Simulation summary

| Crystal | Symmetry | System | Method | Remark | Electron work function [eV] |
|---|---|---|---|---|---|
| Ti2Rh4Ni2B | I4/mmm | (101) surface, 4.4 Å film | r2SCAN meta-GGA | - | 5.1 |
| InSc2S | R-3m, No. 166 | (11-20) slab, t_film = 5.3 Å | r2SCAN meta-GGA | - | 3.3 |
| Ga2Co4Ca3 | C2/m, No. 12 | (010) slab, t_film = 4.1 Å | HSE06 hybrid DFT | doubtful | 2.5 |
| CuZn3Ga | Cmcm | (100) surface, 8.6 Å film | r2SCAN+D3(BJ)-ATM | - | 4.6 |
| CoBa2N2 | C2/m, No. 12 | (010) slab, t_film = 11.2 Å | r2SCAN meta-GGA | - | 2.5 |
| Co2Sc3Si4 | C2/m, No. 12 | (010) slab, t_film = 3.9 Å | r2SCAN meta-GGA | - | 3.3 |
| AlCoIrHf | F-43m, No. 216 | (110) slab, t_film = 4.3 Å | r2SCAN meta-GGA | doubtful | 4.1 |
| TiAg2Al | P4/mmm | (110) surface, 8.4 Å film | r2SCAN+rVV10 | - | 4.3 |
| In2Pd4Ca | - | (100)-oriented slab, approximately 8 Å thick, indexed in the unit cell of the ordered structure | DFT (PBEsol) | - | 4.4 |
| Al6Ga2Co | Immm, No. 71 | (110) slab, t_film = 13.5 Å | HSE06 hybrid DFT | - | 4.2 |
| Au5Hf | Cmmm, No. 65 | (100) slab, t_film = 13.0 Å | r2SCAN meta-GGA | - | 4.8 |
| AgAuPdSc | I-4m2, No. 119 | (100) slab, t_film = 8.0 Å | r2SCAN+D3(BJ) | - | 4.2 |